Computed values

r²SCAN gives CuY2Ge3 (Pmm2, no. 25) a distance between the nearest copper and germanium atoms of 2.31 angstrom, a first-neighbor distance r(Ge–Ge) of 2.44 angstrom, a distance between the nearest yttrium and germanium atoms of 3.03 angstrom and a distance between the nearest yttrium and copper atoms of 3.06 angstrom.
r²SCAN predicts that YDy2TbN4 (P2/m, no. 10) has a distance between the nearest dysprosium and nitrogen atoms of 2.44 angstrom, a distance between the nearest yttrium and nitrogen atoms of 2.45 angstrom and a distance between the nearest terbium and nitrogen atoms of 2.46 angstrom.